1. monoclinic Li₂NiGaO₄ in P2/m: r2SCAN+U shifted to the HSE06 gap theoretical onset–gap separation (E_onset − E_gap) 0.42 eV, direct absorption edge (α = 10 μm⁻¹) 2.33 eV, direct-transition absorption coefficient α(589 nm) 0.00 per μm, ideal solar cell efficiency for a 0.5 μm thick absorber with direct absorption only 13.8 %